Within DFT-r2SCAN, magnesium indium telluride (Ama2) is found to have a hole mass (harmonic mean over directions) of 0.498 m_e, a shear modulus (Hill average) of 13.37 GPa, a Young's modulus (Hill average) of 33.93 GPa, a Poisson's ratio (Hill average) of 0.269 and a longitudinal speed of sound in a polycrystal of 2.909 km/s.
Within TASK, CdHfSiO5 (C2/c) is found to have a hole mass (harmonic mean over directions) of 2.569 m_e.
Within r²SCAN+D4, C22H12S2 (P21) is found to have a hole mass (harmonic mean over directions) of 1.763 m_e.
CsRb2ReO4 (I-42m) was studied in TASK (remark: doubtful), where its hole mass (harmonic mean over directions) equals 5.302 m_e.
Zn2HfGeO6 (R3) was studied in DFT-r2SCAN (remark: doubtful), where its hole mass (harmonic mean over directions) equals 3.771 m_e.
Within DFT-r2SCAN, Li2Al2SeTe3 (C2) (remark: doubtful) is found to have a hole mass (harmonic mean over directions) of 0.523 m_e.
Li7TaO6 (R3) (under biaxial strain of +0.5% in the (10-10) plane) was studied in DFT-r2SCAN, where its hole mass (harmonic mean over directions) equals 1.218 m_e, its energy relative to the unstrained cell equals 0.229 meV/atom and its mean in-plane stress, positive in tension equals 1.045 GPa.
C13H9BrN2O2Se (P21/c) was studied in r²SCAN+D3(BJ)-ATM (remark: doubtful), where its hole mass (harmonic mean over directions) equals 6.145 m_e.